formula; symmetry; functional; result
ZnGa5Bi; P4/mmm; r2SCAN meta-GGA; "interband ε2 (3 eV) 8.7; interband ε2 (5 eV) 2.5"
Sc2Cu3Ga; R-3m; r2SCAN meta-GGA; "interband ε2 (3 eV) 9.2; interband ε2 (5 eV) 9.7"
VRh6Al; P4/mmm; r2SCAN meta-GGA; "interband ε2 (0.5 eV) 66; interband ε2 (0.75 eV) 65; interband ε2 (1 eV) 66; interband ε2 (1.25 eV) 66; interband ε2 (1.5 eV) 73; interband ε2 (2 eV) 45"
Sc4CuAu2Zn; R-3m; r2SCAN meta-GGA; "interband ε2 (0.5 eV) 81; interband ε2 (0.75 eV) 27; interband ε2 (1 eV) 11; interband ε2 (1.25 eV) 8.4; interband ε2 (1.5 eV) 8.0; interband ε2 (2 eV) 7.4"
HfCuGe2; P4/nmm; r2SCAN meta-GGA; "interband ε2 (0.5 eV) 40; interband ε2 (0.75 eV) 27; interband ε2 (1 eV) 31; interband ε2 (1.25 eV) 34; interband ε2 (1.5 eV) 26; interband ε2 (2 eV) 23"
ZrCuAg; P-6m2; r2SCAN meta-GGA; "interband ε2 (0.5 eV) 36; interband ε2 (0.75 eV) 31; interband ε2 (1 eV) 31; interband ε2 (1.25 eV) 27; interband ε2 (1.5 eV) 39; interband ε2 (2 eV) 29"
YSc2Zn2; Cmcm; r2SCAN meta-GGA; "interband ε2 (3 eV) 11; interband ε2 (5 eV) 5.8"
PdAsSe; P21/c; r2SCAN meta-GGA; "interband ε2 (0.5 eV) 61; interband ε2 (0.75 eV) 38; interband ε2 (1 eV) 20; interband ε2 (1.25 eV) 18; interband ε2 (1.5 eV) 17; interband ε2 (2 eV) 18"
RhIrIn2; P4/mmm; r2SCAN meta-GGA; "interband ε2 (0.5 eV) 26; interband ε2 (0.75 eV) 28; interband ε2 (1 eV) 25; interband ε2 (1.25 eV) 20; interband ε2 (1.5 eV) 18; interband ε2 (2 eV) 16"
Sc2RhGe3; Cm; r2SCAN meta-GGA; "interband ε2 (3 eV) 16; interband ε2 (5 eV) 9.7"
Cu2AuAl; Pmmn; r2SCAN meta-GGA; "interband ε2 (0.5 eV) 35; interband ε2 (0.75 eV) 45; interband ε2 (1 eV) 34; interband ε2 (1.25 eV) 26; interband ε2 (1.5 eV) 17; interband ε2 (2 eV) 6.9"
Zr3Cu2AuAl3; P-62m; r2SCAN meta-GGA; "interband ε2 (0.5 eV) 49; interband ε2 (0.75 eV) 35; interband ε2 (1 eV) 45; interband ε2 (1.25 eV) 37; interband ε2 (1.5 eV) 26; interband ε2 (2 eV) 23"
Mg6Si2N; Fm-3m; r2SCAN meta-GGA; "interband ε2 (0.5 eV) 29; interband ε2 (0.75 eV) 7.6; interband ε2 (1 eV) 2.8; interband ε2 (1.25 eV) 1.7; interband ε2 (1.5 eV) 9.9; interband ε2 (2 eV) 33"
Nb3VSn2C2; P3m1; r2SCAN meta-GGA; "interband ε2 (3 eV) 16; interband ε2 (5 eV) 15"
Mn5Al; Cmmm; r2SCAN meta-GGA; "interband ε2 (0.5 eV) 61; interband ε2 (0.75 eV) 40; interband ε2 (1 eV) 35; interband ε2 (1.25 eV) 33; interband ε2 (1.5 eV) 23; interband ε2 (2 eV) 19"
CoTh2Br2; C2/m; r²SCAN+rVV10; "interband ε2 (3 eV) 8.2; interband ε2 (5 eV) 5.3"
Y8PTe3Se3; R-3m; r²SCAN+rVV10; "interband ε2 (0.5 eV) 72; interband ε2 (0.75 eV) 34; interband ε2 (1 eV) 23; interband ε2 (1.25 eV) 15; interband ε2 (1.5 eV) 14; interband ε2 (2 eV) 8.9"
Mg2Cu6P5; I4/mmm; r2SCAN meta-GGA; "interband ε2 (0.5 eV) 20; interband ε2 (0.75 eV) 9.5; interband ε2 (1 eV) 5.5; interband ε2 (1.25 eV) 4.3; interband ε2 (1.5 eV) 5.3; interband ε2 (2 eV) 14"
TmAu4; I4/m; r2SCAN meta-GGA; "interband ε2 (3 eV) 11; interband ε2 (5 eV) 7.4"
SrPdGa; P63/mmc; r2SCAN meta-GGA; "interband ε2 (3 eV) 5.1; interband ε2 (5 eV) 2.5"
LaAl6; P4/nbm; r2SCAN meta-GGA; "interband ε2 (3 eV) 18; interband ε2 (5 eV) 5.1"
SnSbSe4; P2/m; r²SCAN+rVV10; "interband ε2 (3 eV) 8.7; interband ε2 (5 eV) 13"
YScAgGa; F-43m; r2SCAN meta-GGA; "interband ε2 (3 eV) 11; interband ε2 (5 eV) 8.0"
Pd3BiP; Imma; r2SCAN meta-GGA; "interband ε2 (0.5 eV) 39; interband ε2 (0.75 eV) 23; interband ε2 (1 eV) 28; interband ε2 (1.25 eV) 22; interband ε2 (1.5 eV) 22; interband ε2 (2 eV) 20"
La3Rh8Pt; R-3m; r2SCAN meta-GGA; "interband ε2 (0.5 eV) 73; interband ε2 (0.75 eV) 49; interband ε2 (1 eV) 47; interband ε2 (1.25 eV) 46; interband ε2 (1.5 eV) 46; interband ε2 (2 eV) 27"
Zr5BN4; I4/m; r2SCAN meta-GGA; "interband ε2 (3 eV) 5.9; interband ε2 (5 eV) 9.4"
SiSe2F5; C2/m; r²SCAN+rVV10; "interband ε2 (3 eV) 1.3; interband ε2 (5 eV) 5.2"
Y3Pd4In4; Immm; r2SCAN meta-GGA; "interband ε2 (3 eV) 10; interband ε2 (5 eV) 5.5"
Sc4Pt2Ga; R-3m; r2SCAN meta-GGA; "interband ε2 (3 eV) 9.2; interband ε2 (5 eV) 11"
UIr2; Fd-3m; r2SCAN meta-GGA; "interband ε2 (3 eV) 22; interband ε2 (5 eV) 11"
ScMg5Pd6; P2/m; r2SCAN meta-GGA; "interband ε2 (0.5 eV) 86; interband ε2 (0.75 eV) 34; interband ε2 (1 eV) 18; interband ε2 (1.25 eV) 12; interband ε2 (1.5 eV) 11; interband ε2 (2 eV) 10"
ThCr2Si2; I4/mmm; r2SCAN meta-GGA; "interband ε2 (3 eV) 16; interband ε2 (5 eV) 10"